Simulation summary

Task: estimate the r2SCAN+rVV10 result for C<sub>8</sub>H<sub>2</sub>O<sub>3</sub>Br<sub>2</sub> (space group P-1, triclinic).
Answer: energy above hull 235 meV/atom, cohesive energy 5.46 eV/atom and density 2.51 g/cm³